DFT results

When tetragonal LiPd$_{2}$Al (No. 139) is calculated with r2SCAN+rVV10, the shear modulus is 50 GPa and the Young's modulus E is 133 GPa.
We ran HSE06 on BaHfSi3S9 (P-6c2) and found that its theoretical E$_{g}$ is 2.54 eV.
When rhombohedral BeB$_{31}$ON$_{31}$ (No. 160) is calculated with r2SCAN, the shear modulus is 388 GPa and the Young's modulus E is 870 GPa.
We ran r2SCAN on Hf2CuAu3 (P4/nmm) and found that its density ρ is 15.92 g/cm3, its energy relative to competing phases is 64 meV atom⁻¹, its cohesion energy is 4.94 eV atom⁻¹ and its DOS at E$_{F}$ is 0.37 per eV per atom.
We ran r2SCAN+U on triclinic Mg$_{13}$Mn$_{17}$O$_{48}$ (No. 2) and found that its shear modulus is 49 GPa and its Young's modulus E is 131 GPa.
We ran r2SCAN on the (110) surface of Cd2SnSiP4 (I-4) and found that its surface energy σ is 0.75 J m⁻².
We ran r2SCAN on the rhombohedral calcium orthovanadate(01$\bar{1}$2) surface (No. 167) (remark: perhaps lowered by a distortion) and found that its surface energy σ is 1.05 J m⁻².
We ran r2SCAN on monoclinic Ca$_{7}$Mn$_{16}$ZnAs$_{16}$ (No. 8) and found that its shear modulus is 36 GPa and its Young's modulus E is 88 GPa.
We ran r2SCAN on Mg3Pt (P63cm) and found that its theoretical E$_{g}$ is 0.00 eV.
When cubic Sr$_{6}$Zn$_{3}$Ga$_{2}$Ge$_{2}$Se$_{16}$ (No. 199) is calculated with r2SCAN+rVV10, the incompressibility is 45 GPa.
We ran r2SCAN+rVV10 on Ta14S29 (P1) (remark: the magnetic order is undecided) and found that its magnetization M is 0.04 μ_B/atom.
We ran r2SCAN on orthorhombic RuAl$_{6}$ (No. 63) and found that its density ρ is 4.02 g/cm3, its energy relative to competing phases is 0 meV atom⁻¹, its cohesion energy is 4.32 eV atom⁻¹ and its DOS at E$_{F}$ is 0.26 per eV per atom.
When the orthorhombic YPbSnGe(061) surface (No. 63) is calculated with LDA (remark: perhaps lowered by a distortion), the surface energy σ is 0.70 J m⁻².
When the orthorhombic La$_{2}$NiCu$_{2}$(010) surface (No. 63) is calculated with RPBE (remark: on (010), next to La and Ni), the DFT-RPBE N$_{2}$ dissociation barrier starting from the gas-phase molecule is 0.14 eV, the activation barrier E$_{a}$ for N$_{2}$(ads) dissociation calculated with the RPBE functional is 1.03 eV, the RPBE transition-state energy for N$_{2}$ dissociation is 0.14 eV and the RPBE energy of N$_{2}$ fragments coadsorbed on neighboring sites is -1.66 eV.
We ran r2SCAN on the (10-12) surface of Pr3Nd2Ge3 (P63/mcm) and found that its work function φ is 3.14 eV.
We ran r2SCAN on the tetragonal silicon disulfide(101) surface (No. 142) and found that its ionisation energy is 5.23 eV.
We ran r2SCAN+U on the orthorhombic NdCuO$_{3}$(011) surface (No. 62) and found that its surface energy σ is 1.36 J m⁻².
We ran r2SCAN on tetragonal W$_{3}$B$_{4}$ (No. 115) and found that its density ρ is 14.59 g/cm3, its energy relative to competing phases is 134 meV atom⁻¹, its cohesion energy is 7.19 eV atom⁻¹ and its DOS at E$_{F}$ is 0.38 per eV per atom.
We ran r2SCAN on tetragonal Mn$_{3}$FeCo$_{4}$Bi$_{2}$ (No. 139) and found that its volume is 15.5 Å^3/atom.
When the tetragonal CsPb(001) surface (No. 142) is calculated with r2SCAN+rVV10, the surface energy σ is 0.31 J m⁻².
When hexagonal TaNb$_{2}$SnC$_{2}$ (No. 194) is calculated with r2SCAN, the density ρ is 9.97 g/cm3, the energy relative to competing phases is 32 meV atom⁻¹, the cohesion energy is 7.07 eV atom⁻¹ and the DOS at E$_{F}$ is 0.40 per eV per atom.
When rhombohedral ordered Sn$_{0.75}$Ge$_{0.25}$S$_{2}$ (No. 166) is calculated with HSE06, the theoretical E$_{g}$ is 1.57 eV.
We ran r2SCAN on rhombohedral NiRhO$_{3}$ (No. 161) and found that its lowest energy among non-FM spin configurations, referenced to FM is 51 meV per magnetic atom.
When rhombohedral Si$_{2}$C$_{3}$H$_{6}$ (No. 167) is calculated with r2SCAN, the density ρ is 1.70 g/cm3, the energy relative to competing phases is 133 meV atom⁻¹ and the cohesion energy is 4.32 eV atom⁻¹.
We ran r2SCAN on interstitial H in TiRe4Si5 (Cmmm) and found that its change in cell volume induced by one extra hydrogen atom is 4.2 Å3 and its ΔM$_{tot}$ of the cell on adding one H atom is 0.73 Bohr magnetons.
When Ti3CuAu2 (Pmma) is calculated with r2SCAN (remark: the magnetic order is undecided), the largest local moment is 0.95 Bohr magnetons, the saturation magnetisation μ_0M_s is 0.00 T, the modulus of the electron spin polarization P(E$_{F}$) is 0.00 % and the lowest energy among non-FM spin configurations, referenced to FM is -2 meV per magnetic atom.
We ran r2SCAN+rVV10 on rhombohedral silver thioarsenite (No. 161) and found that its density ρ is 5.62 g/cm3, its energy relative to competing phases is -3 meV atom⁻¹ and its cohesion energy is 3.27 eV atom⁻¹. In the lab, it shows a density of 5.595 g/cm³ (proustite, X-ray density).
We ran r2SCAN+rVV10 on trigonal In$_{4}$Sb$_{3}$Te (No. 156) and found that its shear modulus is 19 GPa and its Young's modulus E is 50 GPa.
When Co16MoO4(TeO6)4(TeO3)3 (P1) is calculated with r2SCAN+U+rVV10, the largest local moment is 2.62 Bohr magnetons, the saturation magnetisation μ_0M_s is 0.19 T and the lowest energy among non-FM spin configurations, referenced to FM is -10 meV per magnetic atom.
When Mo3Ir (Pm-3n) is calculated with PBEsol, the formation enthalpy is -0.10 eV atom⁻¹.
When orthorhombic HfTi$_{2}$O$_{6}$ (No. 62) (ion: Cu, by: interstitial, directions: 1) is calculated with r2SCAN (on a learned potential's structures, which DFT didn't relax again where its forces were small, with any size correction from that potential's own relaxations), the interstitial Cu migration barrier along the lowest-energy path is 2.63 eV.
When MgScInSe4 (Imma) is calculated with r2SCAN+rVV10, the volume is 25.2 Å^3/atom.